{"compound": "a-Ga-Zn-O (cation ratio Ga:Zn = 1:2)", "system": "O atom (bonded to 1 Ga and 3 Zn; 2.96 Å from the defect) at an O vacancy holding one H (charge +1; as H on metal; the missing O was bonded to 1 Ga and 2 Zn; nearest metals Ga at 1.7 Å, Zn at 2.0 Å, Zn at 2.1 Å, Ga at 3.0 Å and Zn at 3.4 Å)", "method": "DFT-r2SCAN", "remark": "such values missed their lab check; a learned potential made the glass", "quadrupole coupling C_Q of ¹⁷O [MHz]": -1.45, "field-gradient asymmetry η": 0.34}
{"compound": "beta-Si3N4", "space_group": "P63/m", "system": "B on Si's site next to Mg on Si's site, charge 0, spin 1/2, about C1 symmetry, nucleus: N with 1 N at 1.44 Å and 3 Si at 1.88 to 2.03 Å, 1.44 Å from the atom with the most spin", "method": "DFT-HSE06", "principal ¹⁴N hyperfine value (smallest in size) [MHz]": 3.94, "principal ¹⁴N hyperfine value (middle in size) [MHz]": -5.93, "principal ¹⁴N hyperfine value (largest in size) [MHz]": -6.30, "core-polarization part of the isotropic ¹⁴N hyperfine coupling [MHz]": -1.99}
{"compound": "Ir(211) precovered with 5.5 H/nm² and bearing adsorbed Ir(C2H4)2(acac)", "system": "1.82 nm² cell, acac: acetylacetonate", "method": "r2SCAN+rVV10//rev-vdW-DF2", "remark": "the same calculation in rev-vdW-DF2 missed its lab check on clean surfaces", "adsorption energy (negative if bound) [eV]": -2.62}
{"compound": "reaction Rh(C2H4)2(Cp)* → Rh(cyclo[CCHCHCHCH])(C2H4)2* + H* on Rh(211) precovered with 11.2 H per nm²", "system": "lateral cell area: 1.78 nm²", "method": "rev-vdW-DF2", "remark": "this method missed its lab check on clean surfaces' barriers; an adsorbate's ring lies on the surface, and has nearly left its metal; an adsorbed state may be short-lived", "activation barrier from the adsorbed reactant [eV]": 0.70}
{"compound": "clean Cu(100) surface", "system": "surface Cu atom (bonded to 8 Cu, and to C of the adsorbate; 0.1 Å above the adsorbate-free surface's top heavy atom; one of 2 alike) beside the adsorbed product of the step AlMe3 → AlMe2* + Me*, coverage = 0.99/nm2", "method": "PBEsol ΔSCF on r2SCAN+rVV10 geometries", "remark": "its lab check passed, but had no case like this; the product may have lower forms", "core-level Cu 2p3/2 binding energy (from the Fermi level, calibrated to one measured line) [eV]": 932.57, "core-level Cu 2p3/2 binding-energy shift (relative to the substrate's own line) [eV]": -0.24}
{"compound": "amorphous Ta2O5 with 4.7 OH per nm²", "system": "reaction O-Ti(NMe2)3* + H2O → O-Ti(NMe2)2(OH)* + HNMe2 (co-reactant's ligand exchange; following O-H* + Ti(NMe2)4 → O-Ti(NMe2)3* + HNMe2; the grafted Ti is bonded to two O and one OH of the surface), 1.27 nm² cell", "method": "ωB97M-V//r2SCAN+rVV10", "remark": "r2SCAN+rVV10 missed its lab check on barriers; a barrierless path may exist; a higher saddle may lie on the way; a lower path may exist; one patch of a glass that a learned potential made; other bonds change too", "activation barrier (from the adsorbed state) [eV]": 0.53, "transition-state energy (relative to the separated reactants) [eV]": -0.25, "reverse barrier (from the adsorbed products) [eV]": 0.80}
{"compound": "SiO2(101) surface in the α-cristobalite phase with a silanol number of 4.9 OH/nm² (single silanols)", "system": "etch step (*O)SnF3 + HF(g) → *OH + SnF4(g) (HF breaking the last Sn-O back bond; once the site has reacted with 2 HF; Sn in place of the reacting Si atom; the site also has a dative bond to *OH), 1.63 nm² slab model", "method": "transition-state theory on r2SCAN+rVV10", "remark": "this method missed its lab check on barriers; the products lie above the transition state", "log10 of the rate of crossing the barrier in s⁻¹ (from the gas at 1 Torr, per free site, 250 °C)": 0.3, "log10 of the rate of crossing the barrier in s⁻¹ (from the gas at 1 Torr, per free site, 600 °C)": 1.2, "log10 of the rate constant of crossing the barrier in s⁻¹ (from the adsorbed state, 25 °C)": -2.1, "log10 of the rate constant of crossing the barrier in s⁻¹ (from the adsorbed state, 250 °C)": 4.2, "log10 of the rate constant of crossing the barrier in s⁻¹ (from the adsorbed state, 600 °C)": 7.5}
{"compound": "the gas-phase oxidative addition Rh(CH2CHCH2)(CO)2 + GeH4 → RhH(CH2CHCH2)(GeH3)(CO)2", "method": "transition-state theory with Eckart tunneling on ωB97M-V//ωB97X-D3(BJ)", "remark": "this method missed its lab check on rates; part of the path wasn't followed, so the barrier may be higher; may be far slower at low pressure", "log10 of the rate constant in cm³ molecule⁻¹ s⁻¹ (100 °C, high-pressure limit)": -15.4, "log10 of the rate constant in cm³ molecule⁻¹ s⁻¹ (200 °C, high-pressure limit)": -15.1, "log10 of the rate constant in cm³ molecule⁻¹ s⁻¹ (300 °C, high-pressure limit)": -14.8, "log10 of the rate constant in cm³ molecule⁻¹ s⁻¹ (400 °C, high-pressure limit)": -14.6}
{"compound": "gaseous IrCp(CO)(SMe2)", "system": "name: carbonyl(cyclopentadienyl)(dimethyl sulfide)iridium", "method": "binary-encounter-Bethe (BEB) theory on G0W0 levels//ωB97X-D3(BJ)", "remark": "not checked against measurements", "peak total electron-impact ionization cross section [Å²]": 34.4, "electron energy at the peak of the ionization cross section [eV]": 70}
{"compound": "zinc-blende BN", "system": "scandium substituting for boron (ScB)", "method": "DFT-HSE06", "only stable charge [e]": 0.00}
{"compound": "tetragonal SrTiO3", "system": "cobalt substituting for titanium (CoTi), charge 0, spin 1/2, about C1 symmetry, nucleus: Sr with 12 O at 2.68 to 2.83 Å, 3.33 Å from the atom with the most spin", "method": "PBEsol on HSE06 geometries", "remark": "some of the distortion may be the host's own", "quadrupole coupling eQVzz/h of ⁸⁷Sr [MHz]": -4.19, "net spin on the atom (in its Voronoi cell) [electrons]": 0.002}
{"compound": "short-circuited RuO2(100)/Hf0.5Zr0.5O2(001)/RuO2(100) capacitor with a polar Pca2_1 film and O-terminated electrodes", "system": "8 cation planes thick, ordered alloy, rutile RuO2 strained to fit the film, abrupt single-domain model, polarization counted from cubic fluorite, with 1/2 N added for each outermost cation at its top interface, at the top electrode", "method": "TASK on r2SCAN+rVV10 geometries", "remark": "the same calculation in r2SCAN+rVV10 missed its lab check; sensitive to spin; includes any change in the interface's bonding", "change in the electron barrier on polarization switching (pointing away from the electrode minus toward it) [eV]": 0.05}
{"compound": "bare rutile TiO2(110)", "system": "reaction N2H4 → NHNH2* + H* (dissociative adsorption), lateral cell area of 1.15 nm²", "method": "r2SCAN+rVV10", "remark": "sensitive to the slab's thickness", "length of the new H-O bond in the product [Å]": 0.97, "length of the new N-Ti bond in the product [Å]": 2.00}
{"compound": "amorphous InGaZnO_x (In/Ga/Zn molar ratio 4/2/3)", "system": "O atom (neighbours In at 2.11 Å (which has 5 O), In at 2.11 Å (5 O), In at 2.12 Å (5 O); 2.59 Å from the defect) at an O vacancy (charge +2; the missing O was bonded to 4 In; nearest metals In at 2.3 Å, In at 2.5 Å, In at 2.6 Å, Zn at 3.2 Å and In at 3.4 Å)", "method": "r2SCAN with a full core hole", "remark": "such values missed their lab check; a learned potential made the glass", "shift of the onset of the O K-edge absorption (relative to the same atom without the defect) [eV]": 0.01, "shift of the centroid of the O K-edge absorption (relative to the same atom without the defect) [eV]": -0.05}
{"compound": "Sn-alloyed polar Pca2₁ Hf0.5Zr0.5O2 with Sn on 6.25% of cation sites", "system": "epitaxial constraint: polar phase (111), biaxial strain 0%, orientation of lowest energy for this phase, 1 SQS, Hf15Zr15Sn2O64", "method": "HSE06 on r2SCAN+rVV10 geometries", "remark": "not checked against measurements", "energy relative to the polar Pca21 film [meV per formula unit]": 0.0}
{"compound": "α-Al2O3", "space_group": "R-3c", "system": "Ga on Al's site next to La on Al's site, charge +1, spin 1/2, about C1 symmetry, nucleus: Al with 6 O at 1.79 to 2.04 Å, 2.0 Å from the atom with the most spin", "method": "DFT-HSE06", "remark": "the isotropic part lacks core polarization", "principal ²⁷Al hyperfine value (smallest in size) [MHz]": -11.3, "principal ²⁷Al hyperfine value (middle in size) [MHz]": -12.8, "principal ²⁷Al hyperfine value (largest in size) [MHz]": -13.6}
{"compound": "In on Hf's site near the interface of amorphous HfO2 on amorphous In2O3", "system": "1.3 Å into the amorphous HfO2 from interface 1, at a site bonded to 6 O, Fermi level at the VBM of amorphous In2O3, against tetragonal In and hcp Hf", "method": "DFT-HSE06", "remark": "one site in one model; not converged with the cell's size; a hybrid's energy for a metal is a doubtful reference; not checked against measurements", "formation energy (charge +1) [eV]": 5.72, "formation energy (charge 0) [eV]": 7.79, "formation energy (charge -1) [eV]": 8.92}
{"compound": "reactant complex of the gas-phase abstraction Ru(EtCp)(dmpd) + F → Ru(CH3C(CH2)CHC(CH2)CH2)(EtCp) + HF", "system": "doublet; dmpd: 2,4-dimethylpentadienyl", "method": "PBE0-D3(BJ)//ωB97X-D3(BJ)", "remark": "not checked against measurements", "enthalpy at 298 K relative to the separated reactants [kJ/mol]": -223.0}
{"compound": "first transition state of HF2⁻-induced aqueous scission of the Si-Si bond in SiH2(SiH3)-SiH3, a silicon cluster model", "system": "no further explicit waters, etchant at 1 mol/L, associative path; at this point: Si-F forms", "method": "ωB97M-V/SMD//B3LYP-D4", "Si-Si Wiberg bond order (bond to the leaving group)": 0.77, "intrinsic atomic orbital charge on the central Si [e]": 0.59, "intrinsic atomic orbital charge on the leaving Si [e]": 0.13, "Si-F Wiberg bond order (forming bond)": 0.34}
{"compound": "lanthanum interstitial in amorphous W39Si23N38", "system": "relaxed from the largest voids, site-averaged", "method": "DFT-r2SCAN", "remark": "this method missed its lab check; a learned potential made the glass; the glass settled further at some sites; some hops end in hardly any well; an estimate, as the glass settled further at some sites; single hops understate the barrier to diffusion", "solution energy at the easiest hop's saddle (against bulk La) [eV]": 1.51}
{"compound": "amorphous In-Ga-Zn oxide (In:Ga:Zn = 2:1:3)", "system": "O atom (bonded to 4 In at 2.14 to 2.30 Å), defect-free, quenched sample 4", "method": "r2SCAN with semicore states", "remark": "such values missed their lab check; a learned potential made the glass", "quadrupole coupling C_Q of ¹⁷O [MHz]": 2.26}
{"compound": "bond scission in adsorbed SiBrI3 yielding SiBrI2* + I* on the Si/Ti-terminated (131) plane of the C54 polymorph of TiSi2 (Miller indices for a < b < c)", "method": "rev-vdW-DF2", "remark": "this method missed its lab check; it probably has a faster way to split; an earlier saddle may be higher; a reactant or product has no intact minimum; further bonds break past the saddle", "energy of the transition state relative to the gas-phase reactant [eV]": -3.18}
{"compound": "OsAl", "space_group": "Pm-3m", "system": "Ru migration by the vacancy mechanism, on Os's site, paired with a vacancy of Os", "method": "RPBE on r2SCAN geometries", "remark": "the same calculation in r2SCAN missed its lab check; an upper bound", "activation energy of diffusion at a fixed vacancy concentration [eV]": 2.69}
{"compound": "a-In-Ga-O (cation ratio In:Ga = 2:1)", "system": "O atom (neighbours Ga at 1.84 Å (which has 4 O), Ga at 2.05 Å (5 O), In at 2.21 Å (6 O), In at 2.43 Å (6 O); 2.68 Å from the defect) at an O vacancy (charge 0; the missing O was bonded to 1 In and 2 Ga; nearest metals Ga at 1.5 Å, In at 2.1 Å, Ga at 2.1 Å, In at 3.0 Å and In at 3.5 Å), broadening width 1 eV, energies corrected to reproduce the experimental peak in ZnO", "method": "r2SCAN with a full core hole", "remark": "such values missed their lab check; a learned potential made the glass", "onset of the O K-edge absorption (where the cross-section reaches 0.25 Mb) [eV]": 532.23, "centroid of the O K-edge absorption (over 528 to 548 eV) [eV]": 538.28, "peak energy of the O K-edge absorption (1st of 2 peaks) [eV]": 534.3, "peak energy of the O K-edge absorption (2nd of 2 peaks) [eV]": 540.8}
{"compound": "a-Ga-Zn-O (cation ratio Ga:Zn = 1:5)", "system": "O atom (bonded to 4 Zn; 2.71 Å from the defect) at an O vacancy with one H 2.8 Å away (charge -1; as H on metal; the missing O was bonded to 1 Ga and 2 Zn; the metals nearest to the vacant site are Zn at 1.5 Å, Ga at 1.6 Å, Zn at 1.9 Å, Zn at 3.2 Å and Zn at 3.5 Å)", "method": "HSE06 on r2SCAN geometries", "remark": "such values missed their lab check; a learned potential made the glass; metals trap two of the electrons, and in HSE06 such forms are almost never as stable as charge +1", "quadrupole coupling C_Q of ¹⁷O [MHz]": 3.27}
{"compound": "initially bare Mo(110), then modified (added Cl: 7.2 per nm²)", "system": "recoil ejection of MoCl2 from the surface, kick along the outward normal to the group MoCl2 as a whole with ligands that it shared with its neighbours, which has 10 Mo-Mo and 4 Cl-Mo bonds to the surface and whose Mo lies 1.90 Å below the highest atom, 0.84 nm² cell at 0 K, one trajectory after a recoil of 9.827 eV", "method": "r2SCAN molecular dynamics", "magnetic moment within the MoCl2's atomic spheres (at 190.78 fs) [μB]": 1.52, "magnetic moment within the MoCl2's atomic spheres (at 257.76 fs) [μB]": 1.67}
{"compound": "the reaction CH3CH(CH3)OH* → CH3CH(CH2)OH* + H* on Ru(0001) precovered with 9.8 O per nm²", "system": "1.02 nm² cell", "method": "optB88-vdW//rev-vdW-DF2", "remark": "the same calculation in rev-vdW-DF2 missed its lab check on clean surfaces' barriers; the barrier may be too high, as the path starts above the reactants' lowest state", "activation barrier from the adsorbed reactant [eV]": 1.10, "energy of the transition state less that on the clean surface, both relative to the gas [eV]": 0.02}
{"compound": "WC", "space_group": "P-6m2", "system": "random substitution of tungsten by tantalum, 11.8 defects per 100 lattice sites, i.e. 24% of the W sublattice, static lattice, directionally averaged", "method": "PBEsol + Kubo-Greenwood", "residual resistivity [μΩ cm]": 26.9, "residual resistivity per defect concentration [μΩ cm per % of sites]": 2.3}
{"compound": "complex of one oxygen vacancy and 2 hydrogen atoms near the a-Al2O3/a-SiO2 interface", "system": "0.5 angstroms inside the SiO2 (amorphous) from interface 1", "method": "DFT-r2SCAN", "remark": "one site in one model; this method missed its lab check", "O-H bond length (charge state +2) [Å]": 0.988, "harmonic O-H stretch wavenumber (charge state +2) [cm-1]": 3283, "anharmonic O-H stretch wavenumber (charge state +2) [cm-1]": 2993, "harmonic O-D stretch wavenumber (charge state +2) [cm-1]": 2390, "anharmonic O-D stretch wavenumber (charge state +2) [cm-1]": 2237}
{"compound": "amorphous InGaZnO4 with 6.9 OH per nm²", "system": "C atom (in C6H18N3Ta; bonded to 3 H and N; one of 6 alike) of the adsorbed product of the step O-H* + O-Ta(NMe2)4* → (O)2Ta(NMe2)3* + HNMe2 (earlier: Ta(NMe2)5 binds at O-H and loses NMe2 as HNMe2), coverage 0.86 per nm²", "method": "PBEsol ΔSCF on r2SCAN+rVV10 geometries", "remark": "its lab check passed, but had no case like this; one small patch, and a learned potential made the glass; the surface is metastable, as it has a lower form; the product may have lower forms", "core-level C 1s binding energy (from the vacuum level of the adsorbate-free surface, calibrated to one measured line) [eV]": 290.92}
{"compound": "monolayer MoS2, with one top S in 16 missing", "system": "reaction ZnEt2 → ZnEt* + Et* (dissociative adsorption), lateral cell area of 1.40 nm²", "method": "transition-state theory on r2SCAN+rVV10", "remark": "this method missed its lab check on barriers", "log10 of the rate constant of crossing the barrier in s⁻¹ (from the adsorbed state, 100 °C)": -1.6, "log10 of the rate constant of crossing the barrier in s⁻¹ (from the adsorbed state, 200 °C)": 1.5, "log10 of the rate constant of crossing the barrier in s⁻¹ (from the adsorbed state, 300 °C)": 3.5, "log10 of the rate constant of crossing the barrier in s⁻¹ (from the adsorbed state, 400 °C)": 4.9}
{"compound": "nitrogen on the oxygen site near the Al2SiO5/GaN(0001) interface", "system": "interface 1: amorphous Al2SiO5 on the (0001) Ga-terminated face of GaN, site 0.8 Å into the Al2SiO5, bonded to 2 Al + 1 Ga", "method": "DFT-HSE06", "remark": "one site in one model; this method missed its lab check", "isotropic N-14 hyperfine coupling of the atom with the most spin (charge state 0) [MHz]": 24.3}